[HSE06 on r2SCAN geometries] InGaZnO4 quenched into the amorphous state at 3 K ps⁻¹, O atom (bonded to 1 In, 2 Ga and 1 Zn; 3.24 Å from the defect) at interstitial H (charge -1; as H on metal; nearest metals Zn at 1.7 Å, Zn at 1.9 Å, In at 2.2 Å, Ga at 2.7 Å and Ga at 3.1 Å) (remark: such values missed their lab check; a learned potential made the glass; usually not the lowest form at this charge; includes a lasting rearrangement of the glass): ¹⁷O QCC (C_Q) = 2.81 MHz
[HSE06 on r2SCAN+rVV10 geometries] 4-layer stack of BN in Ab Bc Ca Ab stacking, stacking order: bottom → top, anions: uppercase (remark: not checked against measurements): valence band maximum at the K point with respect to the top-surface vacuum level = -6.280 eV, layer-projected weight of the valence band maximum (VBM) on layer 1 from the bottom = 100 %, layer-projected weight of the valence band maximum (VBM) on layer 2 from the bottom = 0.00 %, layer-projected weight of the valence band maximum (VBM) on layer 3 from the bottom = 0.00 %, layer-projected weight of the valence band maximum (VBM) on layer 4 from the bottom = 0.00 %, conduction band edge at M with respect to the vacuum level above the slab = -0.855 eV